First-principles data

the hafnium titanium molybdenum nitride HfTiMoN (No. 129) was studied in r2SCAN, where its magnetic moment equals 0.00 μ_B/atom. the Tb-Mg-Ru compound TbMg₂Ru (No. 99) was studied in r2SCAN (remark: 4f moments left out), where its magnetic moment equals 0.00 μ_B/atom. Rb2MoO4 (C2/m) was studied in r2SCAN, where its magnetic moment equals 0.00 μ_B/atom. LiSbSe2 (P-3m1) was studied in r2SCAN+rVV10, where its magnetic moment equals 0.00 μ_B/atom. the bismuth manganese iron oxide Bi₄Mn₂Fe₂O₁₁ (No. 1) was studied in r2SCAN, where its magnetic moment equals 0.00 μ_B/atom. Within r2SCAN, the technetium nitride Tc₂N (No. 194) is found to have a magnetic moment of 0.00 μ_B/atom. Within r2SCAN, SrHfTeO₆ (No. 149) is found to have a magnetic moment of 0.00 μ_B/atom. pyrochlore-type NiF₃ was studied in r2SCAN+U, where its magnetic moment equals 0.25 μ_B/atom. Within r2SCAN, Er₂Te₄O₁₁ (No. 15) (remark: 4f moments left out) is found to have a magnetic moment of 0.00 μ_B/atom. Within r2SCAN, LiMnO(SO₄) (No. 9) is found to have a magnetic moment of 0.00 μ_B/atom. Within r2SCAN+rVV10, TiOCl2 (Imm2) is found to have a magnetic moment of 0.00 μ_B/atom. LaBr3 (P63/mmc) was studied in r2SCAN+D4, where its magnetic moment equals 0.00 μ_B/atom. Within r2SCAN, the Gd-Rh-Pb compound GdRhPb₂ (No. 63) is found to have a magnetic moment of 0.00 μ_B/atom. Within r2SCANh, the strontium aluminum telluride SrAl₂Te₄ (No. 97) is found to have a magnetic moment of 0.00 μ_B/atom. the cesium bismuth fluoride CsBi₂F₇ (No. 225) was studied in r2SCAN+rVV10, where its magnetic moment equals 0.00 μ_B/atom. Within r2SCAN+rVV10, orthorhombic BaI2 (Pnma) is found to have a magnetic moment of 0.00 μ_B/atom.